Calculated properties

Crystal & Symmetry & Case & Method & Remark & Result \\
\hline
trigonal Cr2AsBr & #156 & at p = 4 GPa & DFT (LDA) & - & calculated energy band gap 0.00 eV \\
rhombohedral ZnHgSeTe & #160 & under biaxial strain of +2.4% in the (0001) plane & PBEsol+D3(BJ) & - & wavenumber of the lowest-lying optical phonon at the Brillouin zone centre (negative if imaginary) 29.19 cm⁻¹ \\
trigonal Sn6CuAg5 & #164 & - & PET-OMat-S (machine-learned potential) & - & wavenumber of the lowest-lying optical phonon at the Brillouin zone centre (negative if imaginary) 30.47 cm⁻¹ \\
tetragonal Zr2N2O & #139 & - & DFT-r2SCAN & doubtful & average electron effective mass 0.37 m_0 \\